Computed values

ordered HgS<sub>0.5</sub>Se<sub>0.5</sub> [I-42d], neutral sulfur monovacancy, supercell of 32 atoms
functional: vdW-DF2
calculated gap between the highest occupied and lowest unoccupied levels: 0.164 eV

VMo<sub>3</sub>S<sub>6</sub>Se<sub>2</sub> [P-6m2], substitutional tantalum on the molybdenum site (site 2 of 2), substitution level 1/9
functional: DFT-HSE06
remark: doubtful: the moment doesn't fit the electron count, so bands are partly filled on this k-mesh
calculated gap between the highest occupied and lowest unoccupied levels: 0.000 eV
total magnetization of the cell: 3.111 μ_B
maximum site-projected spin moment: 1.190 μ_B

Sc<sub>2</sub>SrTe<sub>4</sub> [P2<sub>1</sub>/m], substitutional yttrium on the strontium site, substitution level 1/4
functional: BEEF-vdW
calculated gap between the highest occupied and lowest unoccupied levels: 0.000 eV

SnGe<sub>10</sub>Si [Cm], neutral interstitial silicon, supercell of 36 atoms
functional: DFT (LDA)
calculated gap between the highest occupied and lowest unoccupied levels: 0.000 eV

MgSe<sub>2</sub> [R-3m], neutral magnesium antisite on the selenium site, supercell of 24 atoms
functional: mTASK
calculated gap between the highest occupied and lowest unoccupied levels: 0.247 eV

AgY<sub>3</sub>Ca<sub>3</sub>S<sub>8</sub> [R-3m], neutral silver antisite on the yttrium site, supercell of 30 atoms
functional: DFT-PBEsol
calculated gap between the highest occupied and lowest unoccupied levels: 0.017 eV

Zn<sub>3</sub>HgS<sub>3</sub>Te [R3m], neutral sulfur monovacancy (site 3 of 3), supercell of 32 atoms
functional: DFT-HSE06
remark: doubtful: the moment doesn't fit the electron count, so bands are partly filled on this k-mesh
calculated gap between the highest occupied and lowest unoccupied levels: 0.000 eV
total magnetization of the cell: 0.739 μ_B
maximum site-projected spin moment: 0.117 μ_B

GaInCu<sub>2</sub>Te<sub>4</sub> [I-42m]
functional: rev-vdW-DF2
calculated gap between the highest occupied and lowest unoccupied levels: 0.000 eV

Ge<sub>2</sub>Si [P2<sub>1</sub>], neutral silicon monovacancy (site 1 of 2), supercell of 24 atoms
functional: DSH
remark: doubtful
calculated gap between the highest occupied and lowest unoccupied levels: 0.061 eV

ZrHf<sub>2</sub>S<sub>2</sub>Se<sub>4</sub> [P-3m1], substitutional antimony on the zirconium site, substitution level 1/4
functional: HSE06+D3(BJ)
remark: doubtful: a missing or small moment may come from starting with too little spin, or none
calculated gap between the highest occupied and lowest unoccupied levels: 0.000 eV

TiMg<sub>2</sub>SiN<sub>4</sub> [Pmn2<sub>1</sub>], substitutional oxygen on the nitrogen site (site 1 of 3), substitution level 1/16
functional: DD-RSH-CAM
calculated gap between the highest occupied and lowest unoccupied levels: 3.324 eV
total magnetization of the cell: 1 μ_B
maximum site-projected spin moment: 0.878 μ_B

AlIr<sub>2</sub>Ta<sub>2</sub>Sb [Fdd2], neutral interstitial antimony, supercell of 24 atoms
functional: HLE16
calculated gap between the highest occupied and lowest unoccupied levels: 0.000 eV

LiFePO4 [Cmcm]
functional: DFT-HSE06
calculated gap between the highest occupied and lowest unoccupied levels: 3.307 eV
maximum site-projected spin moment: 3.590 μ_B
lab value: LiFePO4 (olivine, Pnma): ordered moment 3.8 μB (for Fe, neutron diffraction)

SnPbSSe [P2/m], neutral lead monovacancy (next to 4 S and 2 Se), supercell of 32 atoms
functional: rMS-RPBEl
calculated gap between the highest occupied and lowest unoccupied levels: 0.000 eV

Sr3Ga2As4 [C2/c], neutral As vacancy (site 2 of 2), 36-atom cell
functional: GW (G₀W₀@r2SCAN)
calculated gap between the highest occupied and lowest unoccupied levels: 0.360 eV

SnS [P2<sub>1</sub>/m]
functional: DFT (LDA)
calculated gap between the highest occupied and lowest unoccupied levels: 0.180 eV

Sn<sub>2</sub>Pb<sub>2</sub>SeTe<sub>3</sub> [C2/m]
functional: DFT-PBEsol
calculated gap between the highest occupied and lowest unoccupied levels: 0.069 eV

Pb<sub>8</sub>S<sub>3</sub>SeTe<sub>4</sub> [R-3m]
functional: DD-RSH-CAM+SOC
calculated gap between the highest occupied and lowest unoccupied levels: 0.164 eV

Ba<sub>2</sub>PoMnO<sub>6</sub> [Fm-3m], neutral interstitial manganese, supercell of 40 atoms
functional: DFT-HSE06
remark: not the ground state
calculated gap between the highest occupied and lowest unoccupied levels: 0.000 eV
total magnetization of the cell: 19 μ_B
maximum site-projected spin moment: 3.687 μ_B

In<sub>8</sub>Te<sub>4</sub>Se<sub>3</sub>S [Pm]
functional: rVV10
calculated gap between the highest occupied and lowest unoccupied levels: 0.081 eV

SnGe9Si6 [R3m], neutral Ge vacancy (site 2 of 9), 48-atom cell
functional: vdW-DF2
calculated gap between the highest occupied and lowest unoccupied levels: 0.000 eV

Pd<sub>4</sub>TiHf<sub>2</sub>As<sub>4</sub> [P1], substitutional lutetium on the hafnium site (15-fold site), substitution level 1/6
functional: DFT-r2SCAN
calculated gap between the highest occupied and lowest unoccupied levels: 0.000 eV

B20 FeSi, substitutional tin on the iron site, substitution level 1/16
functional: DFT-r2SCAN
remark: doubtful: the moment doesn't fit the electron count, so bands are partly filled on this k-mesh
calculated gap between the highest occupied and lowest unoccupied levels: 0.000 eV

Pb2CdSe2Te [Immm], neutral Te-on-Se antisite, 30-atom cell
functional: r2SCAN+rVV10
calculated gap between the highest occupied and lowest unoccupied levels: 0.000 eV